First-principles data

Task: estimate the HSE06 result for adsorbed Ni atom (Ni_ad) on free-standing monolayer 1T-PtSe2 (remark: such sites, shapes and spins missed their lab check).
Answer: out-of-plane height of Ni above the monolayer's outer atomic plane in the +1 charge state 1.28 Å, net atomic charge of Ni from Bader analysis, charge state +1 0.54 e, dNN(Ni–Se), q = 0 2.29 Å, out-of-plane height of Ni above the monolayer's outer atomic plane in the 0 charge state 0.95 Å, net atomic charge of Ni from Bader analysis, charge state 0 0.46 e and total spin magnetisation (q = -1) 1 μB